DFT results

Compound, Space group, Method, Result
Nb6MoW3, Amm2, PET-OMAD-S (machine-learned potential), incompressibility 195 GPa
CsRb2Mg3H9, R3m, r²SCAN, theoretical density 2.729 g/cm3; nearest-neighbor distance averaged over all atoms 2.201 angstrom; a-axis lattice constant 6.067 angstrom; c 22.09 angstrom; mean nearest-neighbour (NN) distance of cesium for a coordination number of 12 3.103 angstrom; mean nearest-neighbour (NN) distance of rubidium for a coordination number of 12 3.085 angstrom